According to DD-r²SCAN, a substitutional beryllium impurity at the gallium site in monoclinic Ga2O3 (on Ga bonded to 4 O at 1.84 Å on average, magnetization 2 μB per cell at charge +1 and 1 μB per cell at charge 0) (remark: the same atoms are lower as another defect; the carrier changes its orbital on the way; from an extrapolated curve; such barriers missed their lab check, and real ones can be far lower) has a classical electron trapping barrier from configuration-coordinate potential energy curves, defect charge +1 before capture of 1.45 eV.

According to HISS, the complex formed by a vacant silicon site and a carbon-on-silicon antisite in 4H-SiC (hexagonal and quasi-cubic Si sites, net spin 2 μB at charge 0 and 3 μB at charge -1, metastable configuration at charge 0) (remark: may be a broken-symmetry spin state; the spin is unsure; such barriers missed their lab check, and real ones can be far lower) has a ΔE_b for hole capture, q = -1 (classical, from potential energy curves along the configuration coordinate) of 2.06 eV and a Marcus barrier for hole capture in charge state -1 of 2.24 eV.

At the DD-r²SCAN level, an oxygen divacancy in ordered Hf0.5Zr0.5O2 (space group No. 7) (first O site with 2 Hf and 2 Zr neighbours (average 2.19 Å), second O site with 2 Hf and 2 Zr neighbours (average 2.19 Å), total moment 0 μB in the 0 charge state and 1 μB in the -1 state, 0 state in a metastable structure) (remark: one charge is never the lowest (negative U); from an extrapolated curve; such barriers missed their lab check, and real ones can be far lower) shows a classical electron trapping barrier from configuration-coordinate potential energy curves, defect charge 0 before capture of 0.04 eV.

At the HISS level, the complex formed by a substitutional tungsten impurity at the hafnium site and a substitutional silicon impurity at the hafnium site in m-HfO2 (total magnetic moment 1 μB for q = +1 and 2 μB for q = 0, metastable configuration at q = +1) (remark: such barriers missed their lab check, and real ones can be far lower) shows a classical electron trapping barrier from configuration-coordinate potential energy curves, defect charge +1 before capture of 0.83 eV and a Marcus barrier for electron capture in charge state +1 of 0.83 eV.

At the HSE06 level, Tc on Si's site in diamond cubic Si (space group Fd-3m) (net spin 2 μB at charge +1 and 1 μB at charge 0) (remark: such barriers missed their lab check, and real ones can be far lower) shows a ΔE_b for hole capture, q = 0 (classical, from potential energy curves along the configuration coordinate) of 0.01 eV and a Marcus barrier for hole capture in charge state 0 of 0.01 eV.

According to DD-r²SCAN, C on O's site in monoclinic ZrO2 (space group P21/c) (on the O site with 3 Zr neighbours at a mean 2.09 Å, net spin 0 μB at charge +6 and 1 μB at charge +5) (remark: it has rearranged away from the named sites; one charge is never the lowest (negative U); an unsure charge correction; the host also self-traps holes; such barriers missed their lab check, and real ones can be far lower) has a ΔE_b for hole capture, q = +5 (classical, from potential energy curves along the configuration coordinate) of 0.17 eV and a Marcus barrier for hole capture in charge state +5 of 0.26 eV.